DFT results

Within DFT (r2SCAN), UAuCu4 (F-43m) (remark: not the ground state; doubtful: the cells may be in different spin or electronic states, so their differences needn't come from the stated change) is found to have a density of states within about 0.4 eV of the Fermi level of 1.459 states/eV per atom, a spin polarisation near the Fermi level of 74.88 % and a largest spin moment on one atom of 1.775 μB.
A N-for-C substitution (site 2 of 4) in W₅Nb₂C₇ (No. 187) (with 14.3% nitrogen) was studied in rev-vdW-DF2, where its density of states within about 0.4 eV of the Fermi level equals 0.273 states/eV per atom.
Within DFT (r2SCAN), Co₃CSn (No. 166) is found to have a density of states within about 0.4 eV of the Fermi level of 0.472 states/eV per atom, a spin polarisation near the Fermi level of -34.84 % and a largest spin moment on one atom of 0.995 μB.
RhYP (No. 109) was studied in DFT-PBEsol, where its density of states within about 0.4 eV of the Fermi level equals 0.530 states/eV per atom.